Calculated properties

1. Ga2O3 [Pbcn]: Boltzmann equation in r²SCAN relative coherence contribution to the lattice thermal conductivity at 300 K (BTE, r2SCAN) 7 %, r2SCAN direction-averaged lattice thermal conductivity κL at 300 K 9.49 W/(m·K), r2SCAN Boltzmann-transport lattice thermal conductivity anisotropy (highest/lowest direction) at 300 K 1.13, minimum principal component of κph(300 K) from the BTE at the r²SCAN level 8.94 W/(m·K), average phonon broadening relative to mode frequency at 300 K from the BTE with the r2SCAN functional 2.1 %; vs experiment: Ga2O3 (β, C2/m): thermal conductivity = 21 W/(m K)